DFT results

* 8H-ZnS (P63mc, No. 186), biaxially strained by +2.4% in the (11-20) plane: r²SCAN m_e* 0.19 mₑ; vs lab value: unstrained ZnS (phase not stated): electron mass 0.27 m_e (300 K, zincblende and wurtzite not distinguished)
* HfO2 (P42/nmc): PBEsol+SOC m_e* 0.85 mₑ
* LiTaRuSi (F-43m, No. 216): HSE m_e* 0.34 mₑ
* CS2 (P42/mnm, No. 136): LDA m_e* 0.82 mₑ
* POF (P21, No. 4), ε_[001] = +3.6%, uniaxial: LDA (remark: doubtful: the cell may not be fully relaxed) m_e* 1.42 mₑ
* Cs2GeCl5Br (I4mm, No. 107): LDA m_e* 0.74 mₑ
* SnSi5N8 (Pm, No. 6), +6.75% [010]/[001] shear strain: LAK m_e* 0.51 mₑ
* ZrGeO4 (P4/nbm, No. 125), biaxially strained by +2% in the (001) plane: AK13 (remark: doubtful) m_e* 2.54 mₑ
* Cs2ZrClBr5 (I4mm): GGA-PBEsol (remark: doubtful) m_e* 1.45 mₑ
* WMoSSe3 (Pm, No. 6), ε_[010] = -1.6%, uniaxial: rev-vdW-DF2 (remark: doubtful) m_e* 0.61 mₑ
* Al3Ga3S6TeSe2 (Cm, No. 8), biaxially strained by +1% in the (001) plane: HSE m_e* 0.27 mₑ
* C4H5N3O5 (P-1, No. 2), 3 GPa: HSE06+D3(BJ) (remark: doubtful) m_e* 3.79 mₑ